cubic Y<sub>2</sub>O<sub>3</sub> (Ia-3, No. 206), substitutional Bi impurity at the Y site (Bi<sub>Y</sub>), charge +1, spin 1/2, on the Y site with 6 O at a mean 2.28 Å, about S6 symmetry, nucleus: Y with 6 O at 2.28 to 2.30 Å, 5.31 Å from the atom with the most spin, mean of 6 alike by PBEsol on HSE06 geometries (remark: this charge is never the stable one; the isotropic part lacks core polarization) => A<sub>iso</sub>(⁸⁹Y) -1.30 MHz, axial component b of the ⁸⁹Y hyperfine tensor (where A∥ = a + 2b) -0.08 MHz